Crystal	Symmetry	Case	Method	Electronic DOS in a window of about ±0.4 eV centered on the Fermi energy [states/eV per atom]
Y4SiAsS2	P2/m, monoclinic	point defect In_Si, substitution level 1/4	GGA-PBEsol	0.290
Si6GeSn5	Cm, monoclinic	neutral point defect Va_Si (site 4 of 6), 36 atoms/cell	HSE	0.146
Y8GaGe3Te4	R-3m	Sn substituting for Ge, 1 in 6	HSE	0.313
TiNb	I4/mmm, tetragonal	-	GGA-PBEsol	1.641
LaPtPdIn	R3m, rhombohedral	-	SOGGA	0.509
Ir7NiSn4	C2/m, monoclinic	-	r²SCAN	0.588
Ir4Ni5	I4/mmm, tetragonal	neutral point defect Va_Ir, 27 atoms/cell	AM05	1.565
A15 W3Si	Pm-3n	-	r²SCAN+SOC	0.421